Simulation summary

At the r2SCAN level, a (001) slab of Mo₂Ba₅N₇ (space group P1̄, #2) (MoN termination above BaN) shows a vacuum work function of 3.0 eV.

According to r²SCAN+rVV10, BiSbAs (space group C2/m, #12) has an E_exf per unit area of 24.3 meV Å⁻², an exfoliation energy E_exf of 187 meV atom⁻¹, an exfoliation energy of the unrelaxed monolayer of 33.7 meV Å⁻² and a single-layer ionisation potential of 4.82 eV.

At the r2SCAN level, a (201) slab of InPt₂Ce₂ (space group P4/mbm, #127) (Pt termination above Ce) shows a shift of the outer Pt atoms toward the vacuum, relative to the slab midplane of -0.31 angstrom.

At the r²SCAN+rVV10 with HSE06 band edges level, F on Se's site in Cd2ZnSe2S (space group Cmc21) shows an E(+1/-1) - E_VBM of 1.62 eV and an E_CBM - E(+1/-1) of 0.40 eV.